DFT results

* MoF6 on hydroxyl-covered β-Ga2O3(010), terminal OH density 5.8 nm⁻², bridging OH density 5.8 nm⁻², coverage 0.73 per nm², reacted: split into MoOF5 (with O from the surface, on Ga) and F (on Ga), 1 Mo-F bond opened: ωB97M-V//r²SCAN+rVV10 (remark: not checked against measurements; other products may be lower) reactive chemisorption energy, gas-phase reference (negative = exothermic) -1.63 eV
* anion-site S-doped (2.08%) layered hexagonal ZnO, constrained flat, Zn48O47S supercell, zero stress: HSE06 on r²SCAN+rVV10 geometries (remark: not checked against measurements) total energy relative to the wurtzite structure 138.7 meV per formula unit
* aqueous-phase reaction of [Pb(H2PO4)(H2O)4]⁺ with H2PO4⁻ giving [Pb(H2PO4)2(H2O)3] + H2O, ligand, in any protonation state: phosphate: r²SCAN-D4/SMD//B3LYP-D4 with 12 explicit outer waters (remark: the same calculation in ωB97M-V/SMD missed its lab check; the method's mean absolute error on like measurements is 2.9 log units) log10 of the complex formation constant at 25 °C 1.9
* 0.5 ML O(3-fold hollow)/Mo(110)-(2×1), Cl atom (in Cl4W; bonded to W; one of 2 alike) of reacted WCl5 (split into Cl4W (on Mo and O) and Cl (on Mo)), adsorbate coverage of 0.89 per nm²: PBEsol ΔSCF on r²SCAN+rVV10 geometries (remark: not checked against measurements; other products may be lower) BE(Cl 2p3/2) + Φ(adsorbate-free surface) − BE(Cl 2p3/2, Cl bonded to H in HCl gas) -4.02 eV
* zb-ZnO:Li,Sc with Li on 8.33% and Sc on 8.33% of cation sites, σ = 0, single SQS configuration, Zn40Li4Sc4O48: PBEsol (remark: not checked against measurements) total energy relative to the wurtzite structure 8.5 meV per formula unit
* quartz (SiO2) (P3221, #154), Na-Zr pair (Na(i)–Zr(Si)), energetically preferred configuration in each charge state: DD-r²SCAN (remark: not checked against measurements) lowest principal value of the force dipole tensor at defect charge q = +1, Fermi level at the top of the valence band (positive when it dilates the crystal) 2.3 eV, elastic dipole P_mid (intermediate eigenvalue, positive for outward expansion of the crystal), charge +1, E_F = VBM 5.5 eV, highest elastic dipole principal value for the defect with charge +1, Fermi level at the top of the valence band (expansion positive) 16.3 eV
* Al substituting for Mo at the (211) twin boundary in C11b MoSi2, substituting on the most open Mo site, one solute atom per 0.85 nm²: r2SCAN (remark: not checked against measurements) solute segregation energy, referenced to a substitutional site in bulk MoSi2 (negative values favour segregation) -0.65 eV
* amorphous-phase GeO2, reaction Ge-O + CH3OH → Ge-OCH3 + H-O of one molecule with one Ge-O bond, in the activated complex for reaction at Ge in 4-fold O coordination, cleaving a typical 1.74 Å bond to O that links 2 Ge at an angle of 126°: r²SCAN+rVV10 (remark: a learned potential made the glass; the highest of 2 saddles) imaginary wavenumber ν̃‡ with the spectator glass atoms fixed 841 cm⁻¹, Ge(attacked)–O(leaving) distance 1.96 Å, distance between the attacked Ge and the O of the molecule 1.89 Å, r(O_mol···H_transferred) 1.25 Å, distance between the leaving O and the transferred H 1.19 Å